{"compound": "rutile TiO2 with 5.2 substitutions per nm² (2 F for one O) on its originally clean (110) facet", "system": "simulation cell with a 1.15 nm² cross-section parallel to the surface", "method": "r2SCAN+rVV10", "remark": "from a provisional projection; sensitive to the slab's thickness", "mean F-Ti ICOHP (added F bonded to 1 Ti) [eV]": -6.63, "mean F-Ti bond order ICOBI (added F bonded to 1 Ti)": 1.00}
{"compound": "C vacancy close to the SiO2/4H-SiC interface, SiO2 covering both polar faces of the 4H-SiC", "system": "SiO2 on silicon-face (0001) 4H-SiC, site in the SiC 1.3 Å away from interface 1, with 4 nearest-neighbour Si", "method": "hybrid DFT (HSE06)", "remark": "one site in one model; a metastable level; includes a wider rearrangement of the stack; this method missed its lab check", "transition level above valence band of 4H-SiC (0/-1) [eV]": 2.88, "transition level below conduction band of 4H-SiC (0/-1) [eV]": 0.26, "transition level above valence band of amorphous SiO2 (0/-1) [eV]": 5.04, "transition level below conduction band of amorphous SiO2 (0/-1) [eV]": 2.43}
{"compound": "HfZrO4", "space_group": "Pc", "system": "interstitial H next to interstitial H, polar orthorhombic phase, Hf and Zr in alternate (001) planes, charge -1, spin 1/2, about C1 symmetry, nucleus: H with 1 H at 0.82 Å, 1 Hf at 2.18 Å and 2 Zr at 2.22 to 2.48 Å, part of the defect, 2.63 Å from the atom with the most spin", "method": "r2SCAN on HSE06 geometries", "remark": "this charge is never the stable one", "isotropic ¹H hyperfine coupling a [MHz]": 89.0, "axial ¹H hyperfine coupling b (A∥ = a + 2b) [MHz]": 10.2, "net spin on the atom (in its Voronoi cell) [electrons]": 0.134}
{"compound": "gas-phase reaction AlClF2 → AlF2 + Cl", "method": "rev-vdW-DF2//PBE0-D3(BJ)", "remark": "not checked against measurements", "reaction enthalpy at 298 K [kJ/mol]": 461.8}
{"compound": "H3O⁺-assisted cleavage of the Al–O bond by HF in water for the Al(OH)F(H2O)-OAl(OH)2(H2O) cluster model of Al2O3", "system": "3 additional explicit water molecules, 1 M preassociated etchant, incoming ligand binds to the metal first", "method": "PBE0-D3(BJ)/SMD//B3LYP-D4", "remark": "this method missed its lab check; the change with temperature is unreliable; the metal has fewer neighbors than in many solids, so may react far more easily than its film; the metal may hold too few waters; ωB97M-V's barriers on metals are below measured ones; forms with a further bridge, which can be much lower, were left out", "log10 of the Eyring rate per bond in s⁻¹ (80 °C, 1 mol/L of preassociated etchant)": 5.8}
{"compound": "Si substituting for Co at the coincidence interface of Si-terminated CoSi2(111) with two sheets of graphene", "system": "a single antisite per 1.10 nm², commensurate at 3:7 surface unit cells, relative rotation 10.9°, graphene under 0.1% and 0.1% strain", "method": "r2SCAN+rVV10", "remark": "not checked against measurements; an idealized interface, with no sites tried inside the graphene", "segregation energy from a substitutional site in bulk CoSi2 (negative if bound) (most stable site) [eV]": -1.33}
{"compound": "anatase TiO2 with 2 Al for Ti and 1 O vacancy in 8 formula units", "system": "lowest arrangement found, (001) film at -2% biaxial strain, space group P1, the ideal anatase cell's axes a ≤ b", "method": "PBEsol on r2SCAN+rVV10 geometries", "remark": "not checked against measurements; the anatase cell is partly reconstructed; functionals give different forms of the anatase cell", "mean Born effective charge of O along a [e]": -2.59, "mean Born effective charge of O along b [e]": -2.58, "mean Born effective charge of O along c [e]": -2.51}
{"compound": "fluorinated (110)-oriented rutile SnO2 with a surface fluorine concentration of 9.3 atoms nm⁻²", "system": "reaction Sn* + 4 F* + 4 SiCl4(g) → Sn vacancy + SnCl4(g) + 4 SiFCl3(g) at a top Sn atom (originally bonded to 5 O and 1 F), simulation cell with a 1.29 nm² cross-section parallel to the surface", "method": "ωB97M-V//r2SCAN+rVV10", "remark": "r2SCAN+rVV10 missed its lab check on which materials etch; sensitive to the slab's thickness; the last uptake includes an O atom's return to its site", "overall reaction energy per atom removed [eV]": 2.32}
{"compound": "C at an asymmetric GB (misorientation angle 86°, planes (8 -9 1 5)/(4 -3 -1 -15)) in Ru (hcp)", "system": "lowest-energy structure located, 7.72 solutes per nm²", "method": "r2SCAN + Landauer transport", "remark": "this method missed its lab check on pure metals' clean boundaries; the solute changed the boundary's structure; a lower structure may exist", "specific resistance added to the clean boundary's [fΩ m²]": 0.044, "specific resistance [fΩ m²]": 0.858, "mean electron reflection probability (incident from the (8 -9 1 5) grain) [%]": 55.6, "mean electron reflection probability (incident from the (4 -3 -1 -15) grain) [%]": 61.3, "Landauer conductance per area [×10¹⁵ S/m²]": 0.6813}
{"compound": "gaseous GaF(NH2)", "system": "name: amidofluorogallium", "method": "ωB97X-D3(BJ)", "zero-point energy [eV]": 0.724, "lowest harmonic wavenumber [cm-1]": 174, "highest harmonic wavenumber [cm-1]": 3699}
{"compound": "diffusion of the Al interstitial or interstitialcy along the Σ5 (210)[001] symmetric tilt grain boundary in diamond-cubic Si", "system": "in the +1 charge state", "method": "DFT (r2SCAN)", "remark": "not checked against measurements; no finite-size charge correction", "migration barrier (along [001]) [eV]": 0.60, "migration barrier (along [1-20]) [eV]": 1.44}
{"compound": "amorphous Ga-Zn oxide (Ga:Zn = 1:2)", "system": "Zn atom (neighbours O at 1.95, 2.04, 2.06 and 2.08 Å; nearest metal Zn at 2.92 Å; 4.07 Å from the defect) at an O vacancy holding one H (charge 0; as H on metal; the missing O was bonded to 4 Zn; nearest metals Zn at 1.7 Å, Zn at 2.0 Å, Zn at 2.3 Å, Zn at 2.7 Å and Zn at 3.2 Å)", "method": "DFT (r2SCAN)", "remark": "not checked against measurements; a learned potential made the glass; it may ionize in a larger cell; the isotropic part lacks core polarization; this form is never the stable one in HSE06", "isotropic ⁶⁷Zn hyperfine coupling [MHz]": 8.1, "principal ⁶⁷Zn hyperfine value (smallest in size) [MHz]": 4.8, "principal ⁶⁷Zn hyperfine value (middle in size) [MHz]": 8.1, "principal ⁶⁷Zn hyperfine value (largest in size) [MHz]": 11.3}